DFT results

formula	space group	system	functional	substitution energy [eV]
zinc telluride	P6422	Be at the Zn position, 1 in 12	PET-OMat-S (machine-learned potential)	0.5